{"formula": "atomic O adsorbed on fluorinated anatase TiO2(101), with 5.2 terminal F and 5.2 bridging F per nm²", "case": "coverage 0.86 per nm²", "xc": "r2SCAN+rVV10", "closest bonding distance of adsorbate O to surface Ti [Å]": 2.11, "shortest interfacial O–O bond (adsorbate–surface) [Å]": 1.46}
{"formula": "H2O2 adsorbed on a bare TiN(100) slab", "case": "coverage 0.86 per nm², intact", "xc": "rev-vdW-DF2", "remark": "at best metastable, as a reacted form is lower in r2SCAN+rVV10", "closest bonding distance of adsorbate O to surface Ti [Å]": 2.27}
{"formula": "SiMe3(OMe) adsorbed on bare C54-TiSi2(001)", "case": "coverage 0.64 per nm², intact", "xc": "rev-vdW-DF2", "remark": "the thin slab distorts; the surface is metastable, as it has a lower form; at best metastable, as a reacted form is lower in r2SCAN+rVV10; a bond of the surface opens", "closest bonding distance of adsorbate O to surface Ti [Å]": 2.17}
{"formula": "adsorbed H2O2 on bare Ti(0001)", "case": "coverage 0.84 per nm², reacted: split into 2 × OH (on Ti), 1 O-O bond opened", "xc": "r2SCAN+rVV10", "remark": "the slab's magnetism is unchecked; the slab's magnetism is probably much exaggerated", "closest bonding distance of adsorbate O to surface Ti [Å]": 2.08}